At the PET-OMAD-S (machine-learned potential) level, a neutral hydrogen interstitial (H_i) in rhombohedral MoTa2W4 in No. 166 (28-atom cell, from the pure elements) shows an E_f of 0.16 eV. At the PET-OMat-S (machine-learned potential) level, NiAgCu2 in R-3m shows a modulus of rigidity (Hill average) of 47.12 GPa, a VRH Young's modulus of 126.8 GPa, an elastic modulus C11 of 221.3 GPa, an elastic modulus C12 of 108.0 GPa, an elastic modulus C13 of 87.28 GPa and an elastic modulus C33 of 220.4 GPa. At the r2SCAN+D3(BJ) level, monoclinic Ga2STe4 in No. 12 shows a m_e* of 0.34 m_0. At the r2SCAN level, tetragonal BaO5PbSr2 in No. 111 shows a V/N of 19.5 Å³/atom. According to PBEsol, neutral antisite gold on the indium sublattice (Au_In) (site 1 of 2) in tetragonal AuIn3Zr4 in No. 123 (32-atom cell, from the pure elements) has an E_f of -0.25 eV. According to PET-OMAD-S (machine-learned potential), orthorhombic ordered Zr0.5Ti1.5WSi2 in No. 38 has a heat of formation of -0.74 eV per atom. According to r2SCAN+rVV10, neutral antisite niobium on the chromium sublattice (Nb_Cr) in tetragonal CrNb2 in No. 139 (27-atom cell) has a density of states within about 0.4 eV of the Fermi energy of 1.062 states/eV per atom. At the r2SCAN+SOC level, the cubic ordered Ta0.5Nb0.5W(110) surface in No. 225 (6.8 Å film) shows a workfunction of 4.81 eV. At the rVV10 level, a neutral hafnium self-interstitial (Hf_i) in trigonal ordered Hf0.5Ti0.5Br3 in No. 162 (24-atom cell, from the pure elements) (remark: doubtful) shows an E_f of 2.14 eV. According to HSE06, neutral antisite ruthenium on the titanium sublattice (Ru_Ti) (site 3 of 4) in monoclinic Cu2Ru3TaTi4 in No. 8 (30-atom cell, from the pure elements) (remark: doubtful: it includes the strain energy of another functional's geometry) has an E_f of 1.46 eV. At the LDA level, the orthorhombic Pt3Sb2(110) surface in No. 72 (22.3 Å film) shows a density of states within about 0.2 eV of the Fermi energy of 0.362 states/eV per atom. According to PBEsol, the cubic ordered Mg0.5Zn0.5La(110) surface in No. 225 (13.4 Å film) has a surface energy per unit area of 0.86 J/m².